DFT results

Crystal  Space group  Case  Theory  Remark  Result  expt.
SrAu$_{5}$  P6/mmm  r2SCAN lattice parameters and atomic positions  PBEsol  -  G/A (ballistic) across (0001) 0.687 ×10¹⁵ S/m²; G/A (ballistic) across (10-10) 0.438 ×10¹⁵ S/m²; G/A (ballistic) across (11-20) 0.453 ×10¹⁵ S/m²; G/A (ballistic) across (10-11) 0.621 ×10¹⁵ S/m²  -
tetragonal (P42/nmc) ZrO2 with Pb on 9.38% of the cation sites and compensating vacancies on 4.69% of the O sites  -  stress-free, one quasi-random Zr29Pb3O61 cell  HSE06 on r²SCAN+rVV10 geometries  the same calculation in r2SCAN+rVV10 missed its lab check; the tetragonal cell is distorted, and is tetragonal only on average  relative energy (polar Pca2_1 phase = 0) -25.2 meV per formula unit  -
a-InGaZnO$_{4}$ with OH coverage of 6.9 nm⁻²  -  O atom (in CO2; bonded to C, and to 2 Zn of the surface) of reacted CO2 (turned into CHO3 (with OH from the slab, on In and Zn)), areal coverage of 0.86 per square nanometer  HSE06 ΔSCF on r²SCAN+rVV10 geometries  its lab check passed, but had no case like this; one small patch, and a learned potential made the glass; the surface is metastable, as it has a lower form; other products may be lower  BE(O 1s) relative to E$_{vac}$ of the surface prior to adsorption (single-line experimental calibration) 537.12 eV; ΔE$_{B}$(O 1s) relative to the substrate line 2.58 eV  -
single layer of MoS$_{2}$  -  one impact of a neutral 25 eV He atom, normally incident, aimed 1.44 Å from one top-layer S atom and 1.89 Å from another, substrate temperature 0 K, depths relative to the highest substrate atom, negative above it  r²SCAN molecular dynamics  one trajectory, not a mean  kinetic energy of the projectile at t = 0.4 fs 24.96 eV; kinetic energy of the projectile at t = 2.3 fs 24.72 eV; kinetic energy of the projectile at t = 4.1 fs 23.74 eV; kinetic energy of the projectile at t = 6.1 fs 21.49 eV; kinetic energy of the projectile at t = 7.3 fs 19.92 eV; kinetic energy of the projectile at t = 8.2 fs 19.03 eV  -
isolated system of one neutral calcium atom and one neutral arsenic atom  -  lowest potential curve found, separated-atom asymptote set to zero  scalar-relativistic ωB97M-V  not checked against measurements  energy relative to the separated atoms at R = 1.8 Å 4.317 eV; energy relative to the separated atoms at R = 2 Å 1.374 eV; energy relative to the separated atoms at R = 2.2 Å 0.099 eV; energy relative to the separated atoms at R = 2.4 Å -0.700 eV  -
gaseous RhF(OH)  -  name: fluoro(hydroxo)rhodium  CCSD(T)//ωB97X-D3(BJ)  not checked against measurements  adiabatic ionization potential 9.95 eV; vertical electron affinity 2.23 eV; adiabatic EA 2.38 eV; negative-ion vertical detachment energy 2.58 eV  -
amorphous SiO2 with 4.1 OH per nm²  -  C atom (in C12H34N4Zr; bonded to 3 H and C; 1.3 Å above the adsorbate-free surface's top heavy atom; one of 3 alike) of reacted Zr(NEtMe)4 (turned into C12H34N4Zr (with H2 from the slab, on O)), coverage 0.69 per nm²  r²SCAN ΔSCF on r²SCAN+rVV10 geometries  not checked against measurements; one small patch, and a learned potential made the glass; the surface is metastable, as it has a lower form; other products may be lower  core-level C 1s binding-energy shift (relative to C bonded to 3 H and C in gaseous Zr(NEtMe)4) 0.53 eV; initial-state part of the C 1s shift (relative to C bonded to 3 H and C in gaseous Zr(NEtMe)4) 1.08 eV; final-state (screening) part of the C 1s shift (relative to C bonded to 3 H and C in gaseous Zr(NEtMe)4) -0.55 eV  -
alpha-Ga$_{2}$O$_{3}$  -  averaged over crystallographic directions  r²SCAN + Boltzmann transport (3- and 4-phonon and isotope scattering)  not checked against measurements  κ$_{ph}$ at T = 200 K 28.3 W/(m K); κ$_{ph}$ at T = 300 K 16.3 W/(m K); κ$_{ph}$ at T = 400 K 11.7 W/(m K); κ$_{ph}$ at T = 600 K 7.52 W/(m K)  Ga2O3 (β, C2/m): thermal conductivity = 21 W/(m K)
second transition state of Si-O bond breaking during aqueous etching of SiO$_{2}$ with NH$_{3}$ (modeled by the Si(OH)$_{2}$F-OSi(OH)$_{3}$ cluster)  -  3 further explicit waters, etchant at 1 mol/L, associative path; at this point: Si-O forms  ωB97M-V/SMD//B3LYP-D4  -  Wiberg bond order between the central Si and the leaving O 0.62; charge of the central Si in Knizia's intrinsic atomic orbital scheme 1.91 e; partial charge on the leaving oxygen from intrinsic atomic orbital analysis -1.04 e; Si-O WBO (bond being formed) 0.06  -
amorphous indium gallium zinc oxide with an atomic ratio of In:Ga:Zn = 1:1:4  -  Zn atom (neighbours O at 1.90, 1.94 and 2.04 Å; nearest metal Ga at 2.87 Å; 1.99 Å from the defect) at an O vacancy (charge +1; the missing O was bonded to 1 In, 1 Ga and 2 Zn; nearest metals Ga at 1.8 Å, Zn at 2.0 Å, In at 2.5 Å, Zn at 2.6 Å and Ga at 3.2 Å)  HSE06 on r²SCAN geometries  a learned potential made the glass; this form is never the stable one in HSE06  s-projected atomic spin population (PAW sphere) 0.017 electrons; n$_{p}$↑ − n$_{p}$↓ within the atomic PAW sphere 0.032 electrons; d-orbital spin population in the atom's PAW sphere 0.014 electrons  -
B2 PdIn  -  -  r²SCAN (VASP)  not checked against measurements  G/A (ballistic) across (001) 0.833 ×10¹⁵ S/m²; G/A (ballistic) across (110) 0.812 ×10¹⁵ S/m²; G/A (ballistic) across (111) 0.845 ×10¹⁵ S/m²; orientation-averaged ballistic conductance per unit area 0.828 ×10¹⁵ S/m²  -
wurtzite BeO  -  silicon interstitial  DD-RSH-CAM  a lower state may be missing; not converged with the cell's size; a charge may not be stable; the host's gap may be too wide; this method missed its lab check  triple acceptor level (−3/−2) above E$_{v}$ 8.71 eV; triple acceptor level (−3/−2) below E$_{c}$ 2.96 eV; transition level (−4/−3) above E$_{v}$ 8.73 eV; transition level (−4/−3) below E$_{c}$ 2.94 eV  -
clean m-HfO$_{2}$(001)  -  reacted AlMe3 (split into C2H6Al (on Hf and O) and CH3 (on Hf)), areal coverage of 0.95 per square nanometer  r²SCAN on r²SCAN+rVV10 geometries  the surface is metastable, as it has a lower form; other products may be lower  adsorbate-induced vacuum level shift relative to the adsorbate-free surface -0.13 eV  -
SiH$_{2}$I$_{2}$/TiSi(210) (Si termination, lattice parameters b < c < a)  -  -  optB88-vdW//rev-vdW-DF2  the same calculation in rev-vdW-DF2 missed its lab check on binding energies; some starts fell apart, so it may be short-lived  harmonic free energy of adsorption at 10 Pa and 200 °C -0.71 eV; harmonic free energy of adsorption at 10 Pa and 300 °C -0.45 eV; harmonic free energy of adsorption at 10 Pa and 400 °C -0.19 eV  -
elementary step CH$_{4}$* → CH$_{3}$* + H* at the Co/Si-terminated (100) surface of CoSi  -  -  harmonic transition-state theory on optB88-vdW//rev-vdW-DF2  the same calculation in rev-vdW-DF2 missed its lab check on barriers  log10 of the forward rate constant in s⁻¹ at 200 °C 4.4; log10 of the forward rate constant in s⁻¹ at 300 °C 5.6; log10 of the forward rate constant in s⁻¹ at 400 °C 6.4; log10 of the reverse reaction rate per site in s⁻¹ at unit coverages and 300 °C 8.8; log10 of the fraction of gas-phase collisions with the surface that lead to reaction at 300 °C -6.0  -
amorphous In-Ga oxide (In:Ga = 3:1)  -  O atom (of a hydroxyl; neighbours In at 2.13 Å (which has 6 O), In at 2.27 Å (6 O), In at 2.30 Å (6 O); H at 1.003 Å; 1.0 Å from the defect) at interstitial H (charge +1; as a hydroxyl; nearest metals In at 2.5 Å, In at 2.7 Å, In at 2.7 Å, In at 2.9 Å and In at 3.0 Å)  r²SCAN with a full core hole  such values missed their lab check; a learned potential made the glass; includes a lasting rearrangement of the glass  change in oxygen K-edge X-ray absorption onset energy from that of the same atom without the defect 2.07 eV; shift in the center of gravity of the O K-edge absorption relative to the same atom without the defect 1.16 eV  -